{"compound": "Mg2Pd3Sb", "system": "(11-20)-oriented slab, about 9 Å thick (on the ordered crystal's own axes), with Ca for the outermost Mg", "method": "vdW-DF2", "density of states within about 0.2 eV of the Fermi level [states/eV per atom]": 0.429}
{"compound": "Au3Bi5Sb", "space_group": "P31m, No. 157", "system": "(10-10)-oriented surface, 11.7 Å film", "method": "r2SCAN", "density of states within about 0.2 eV of the Fermi level [states/eV per atom]": 0.478}
{"compound": "BaMnRuP2", "space_group": "I-4m2, No. 119", "system": "(100)-oriented surface, 7.8 Å film", "method": "rMS-RPBEl", "density of states within about 0.2 eV of the Fermi level [states/eV per atom]": 0.498, "spin polarisation near the Fermi level [%]": -15.36, "largest spin moment on one atom [μB]": 3.329}
{"compound": "AgAl8", "space_group": "I4/mmm, No. 139", "method": "HSE06", "density of states within about 0.2 eV of the Fermi level [states/eV per atom]": 0.287}
{"compound": "Ca4RhAu3", "space_group": "R-3m, No. 166", "method": "HSE06", "density of states within about 0.2 eV of the Fermi level [states/eV per atom]": 0.378}
{"compound": "MgRh2Zn3", "space_group": "P2_1/m, No. 11", "system": "(010)-oriented surface, 8.1 Å film", "method": "mBEEF", "density of states within about 0.2 eV of the Fermi level [states/eV per atom]": 0.457}
{"compound": "Hf4TiN5", "space_group": "I4/m, No. 87", "system": "(110)-oriented surface, 19.9 Å film", "method": "PBEsol", "density of states within about 0.2 eV of the Fermi level [states/eV per atom]": 0.413}
{"compound": "Hf2S", "space_group": "P-3m1, No. 164", "system": "(11-20)-oriented surface, 10.3 Å film", "method": "PBEsol", "density of states within about 0.2 eV of the Fermi level [states/eV per atom]": 0.684}